With optB88-vdW, we obtain for Cd2In3GaO8 (R-3m) (remark: doubtful: it includes the strain energy of another functional's geometry) an E_form of -1.66 eV/atom.